Computed values

Formula & Symmetry & Method & Result \\
\hline
orthorhombic Ba4Nb2O9 & Imm2, #44 & r2SCAN meta-GGA & volume 17.3 Å³/atom \\
La2AsTe & I41/amd & r2SCAN meta-GGA & shear modulus 35 GPa; Young's modulus 90 GPa \\